[HSE06 on r2SCAN geometries] amorphous indium gallium zinc oxide with an atomic ratio of In:Ga:Zn = 3:1:2, H atom (of a hydroxyl; nearest O at 0.968 and 2.30 Å; its O has Zn at 1.89 Å (which has 4 O), Zn at 1.97 Å (5 O)) at interstitial H (charge -1; as a hydroxyl; nearest metals Zn at 2.4 Å, Zn at 2.5 Å, Ga at 2.9 Å, Ga at 3.2 Å and In at 3.3 Å) (remark: such values missed their lab check, which had only other elements; a learned potential made the glass; it may ionize in a larger cell; metals trap two of the electrons, and in HSE06 such forms are almost never as stable as charge +1; includes a lasting rearrangement of the glass): ²H quadrupole coupling C_Q (eQV_zz/h) = 0.295 MHz, electric-field-gradient (EFG) asymmetry η = 0.06
[r2SCAN ΔSCF] diamond-cubic germanium, defect pair of substitutional Sn and a F interstitial defect, at the measured lattice, charge +1, atom: Sn with 1 F at 2.08 Å and 3 Ge at 2.55 to 2.57 Å, part of the defect (remark: such values missed their lab check, which had only other elements; one k-point can split like atoms by about 0.3 eV): Sn 3d core-level binding energy shift relative to substitutional Sn on the Ge site in charge state 0 = 0.81 eV, Sn 3d initial-state CLS vs. Sn_Ge (q = 0) = 0.70 eV, final-state contribution to the Sn 3d core-level shift relative to Sn on the Ge site in charge state 0 = 0.11 eV
[r2SCAN+rVV10] bare Ru(0001), band of the C-H stretch of CH3 bonded to N (the highest in wavenumber of 3 such; 2 modes per cell) at the reacting site after the step SiMe3* → SiMe2* + Me* (earlier: SiMe3(NMe2) dissociates at its bond to NMe2), 1.0 nm² cell (remark: such values missed their lab check in r2SCAN+rVV10; the product may have lower forms): ν̃_harm of the band's lowest-wavenumber component = 2962 cm-1, harmonic vibrational frequency of the band's highest mode = 2980 cm-1
[ωB97M-V/SMD//B3LYP-D4] aqueous oxidation of the Si-H bond of SiH3-H by H2O2 with F⁻, 3 explicit H2O added, c(etchant) = 1 mol/L, etchant parts already associated, alternative path other than the lowest, multistep oxidation (remark: this method missed its lab check): Gibbs energy of activation at 25 °C taken as the largest increase from the reactants or any preceding minimum = 134.7 kJ/mol
[LAK on r2SCAN geometries] non-crystalline InGaZnO4 formed by cooling at 3 kelvin per picosecond, In atom (neighbours O at 2.03, 2.10, 2.12 and 2.12 Å; nearest metal Zn at 3.00 Å; 2.5 Å from the defect) at an O vacancy with one H 4.1 Å away (charge 0; as H on metal; the missing O was bonded to 1 In, 1 Ga and 1 Zn; the metals nearest to the vacant site are In at 2.2 Å, Zn at 2.3 Å, In at 2.5 Å, Zn at 2.5 Å and Zn at 3.2 Å) (remark: a learned potential made the glass; the structure isn't a minimum in HSE06; it may ionize in a larger cell; this form is never the stable one in HSE06): atomic s spin population ρ_s in the PAW sphere = 0.020 electrons, l = 1 projected spin population in the atom's PAW augmentation sphere = 0.005 electrons, d contribution to the atomic spin moment inside the PAW sphere = 0.002 electrons
[HISS] β-Ga2O3 in C2/m, N on O's site next to a vacancy of Ga, on the Ga site with 4 O neighbours at a mean 1.84 Å and the O site with 3 Ga neighbours at a mean 1.87 Å, net spin 0 μB at charge -2 and 1 μB at charge -3 (remark: one charge is never the lowest (negative U); a lower electronic state was found; the pair isn't bound at some charges; such values missed their lab check): lattice relaxation energy in charge state -2, starting from the relaxed structure of charge state -3 = 2.50 eV
[r2SCAN+rVV10] hydroxylated (-111) face of monoclinic-phase ZrO2 bearing 4.5 bridging OH groups per square nanometer, surface Zr atom (bonded to 8 O; 1.9 Å below the adsorbate-free surface's top heavy atom) beside intact adsorbed Si(OEt)4, adsorbed at a surface density of 0.75 × 10¹⁴ per cm² (remark: a bond of the surface opens): shortest Zr–O bond = 2.08 Å, maximum Zr–O bond length = 2.30 Å
[r2SCAN with a full core hole] amorphous indium gallium zinc oxide with an atomic ratio of In:Ga:Zn = 2:1:2, O atom (neighbours Ga at 1.81 Å (which has 4 O), Zn at 2.00 Å (4 O), In at 2.11 Å (5 O)), pristine, quenched model 6, 1 eV broadening, energies calibrated against the measured ZnO peak (remark: not checked against measurements; a learned potential made the glass): maximum cross-section σ_max of the 1st of 3 O K-edge absorption peaks = 1.09 Mb, O K-edge absorption cross section at the 2nd of 3 peaks = 1.18 Mb, O K-edge XAS peak height (absolute cross section, 3rd of 3 peaks) = 0.37 Mb
[harmonic transition-state theory on optB88-vdW//rev-vdW-DF2] dissociation of adsorbed Al(N(CH₃)₂)2(EtCp) into Al(N(CH₃)₂)(EtCp) and N(CH₃)₂, both adsorbed, on Al/Ru-terminated RuAl(110) (remark: the same calculation in rev-vdW-DF2 missed its lab check on barriers; an adsorbate's ring lies on the surface, and has nearly left its metal): log10(k_f/s⁻¹) at 200 °C = 0.8, log10(k_f/s⁻¹) at 300 °C = 3.1, log10(k_f/s⁻¹) at 400 °C = 4.7, log10 of the reverse rate coefficient in s⁻¹ per surface site at 300 °C, for unit coverages of the reacting species = 7.0
[HSE06] Zn_Si substitutional defect near the amorphous SiO2–amorphous InGaZnO4 interface, model 2, 1.6 Å into the amorphous SiO2 from interface 2, at a site bonded to 4 O, Fermi level at the VBM of amorphous InGaZnO4, against hcp Zn and Si (remark: one site in one model; includes a wider rearrangement of the stack; a hybrid's energy for a metal is a doubtful reference; not checked against measurements): E_form(q = -1) = 8.98 eV
[r2SCAN] zinc-blende GaP in F-43m, Te on P's site next to interstitial H, charge 0, C3v symmetry, local vibrational mode: the 2nd highest of 2, a bend or wag of H across its bond to Ga, 2-fold degenerate (remark: the cell may be too small): harmonic frequency = 813 cm-1, ω_harm (64-site cell, 1 k-point) = 843 cm-1, harmonic frequency with the defect's H replaced by D = 584 cm-1
[r2SCAN+rVV10] single Ni atom adsorbed at the B step edge (triangular microfacet) of Al(111) (remark: the adatom is metastable, as it's lower once it enters or rearranges the surface): distance to the closest Al atom at the foot of the step = 2.22 Å, absolute Hirshfeld spin moment at the foot of the step = 0.00 μB